Simulation summary

Q: What does r²SCAN molecular dynamics give for the recoil ejection of CuO from the surface of clean Cu(111) + 4.6 O/nm² (kick along the outward normal to the group CuO as a whole with ligands that it shared with its neighbours, which has 9 Cu-Cu and 2 O-Cu bonds to the surface and whose Cu lies 1.10 Å below the highest atom, 0.66 nm² cell at 0 K) (remark: not checked against measurements)?
A: The estimated asymptotic outward kinetic energy of CuO for an initial recoil energy of 7.869 eV is 0.07 eV, the estimated asymptotic outward kinetic energy of CuO for an initial recoil energy of 8.116 eV is 0.40 eV, the estimated asymptotic outward kinetic energy of CuO for an initial recoil energy of 8.633 eV is 0.71 eV and the estimated asymptotic outward kinetic energy of CuO for an initial recoil energy of 9.21 eV is 1.07 eV.